DFT results

With AM05, we obtain for C15 Pd2Sr (remark: doubtful: it includes the strain energy of another functional's geometry) a formation enthalpy of -0.57 eV per atom. Calculations on rhombohedral ScGaO3 (scandium gallium oxide) in #148 with r2SCAN+rVV10 yield a formation enthalpy of -2.99 eV per atom. With DFT (PBE), we obtain for a sheet of Ta2Mo2Se5S3 (remark: doubtful: it includes the strain energy of another functional's geometry) a formation enthalpy of -0.81 eV per atom. With DFT (LDA), we obtain for Pt2InAs in Pmn21 a formation enthalpy of -0.40 eV per atom. Calculations on orthorhombic Ca5GeO2SnSr in #38 with DFT (PBE) (remark: doubtful: it includes the strain energy of another functional's geometry) yield a formation enthalpy of -1.53 eV per atom. Calculations on Li2AgP in P63/mmc with DFT (r2SCAN) (remark: doubtful: it includes the strain energy of another functional's geometry) yield a formation enthalpy of -0.56 eV per atom. Calculations on monoclinic InScAl2O6 (indium scandium aluminum oxide) in #14 with SevenNet-l3i5 (machine-learned potential) yield a formation enthalpy of -2.60 eV per atom. With DFT (PBEsol), we obtain for orthorhombic Co4HfZrSi4 (cobalt hafnium zirconium silicide) in #65 a formation enthalpy of -0.85 eV per atom.